r2SCAN predicts that cubic CuGaCl4 (space group P-43n, cubic) has a formation energy per atom of -1.10 eV/atom.